Task: estimate the r²SCAN+U shifted to the HSE06 gap result for FrFeMo2O8 [P-3].
Answer: energy at which direct absorption first reaches 1 per micrometre 4.09 eV, calculated absorption onset relative to the band gap 0.15 eV, energy at which direct absorption first reaches 10 per micrometre 4.44 eV, direct absorption coefficient at 589 nm 0.00 per μm and photovoltaic efficiency limit of a 0.5 μm film from direct optical transitions 0.0 %

Q: What does r²SCAN+rVV10 give for triclinic C₁₅H₁₀BrClO₃S [No. 2]?
A: The unsigned quadrupole coupling constant (QCC) of Br is 566 MHz, the highest NQR transition frequency for Br is 283 MHz, the EFG Vzz (Cl) is 34.8 ×10²¹ V/m², the (Vxx − Vyy)/Vzz at the Cl site is 0.11, the unsigned quadrupole coupling constant (QCC) of Cl is 68.7 MHz and the highest NQR transition frequency for Cl is 34.4 MHz.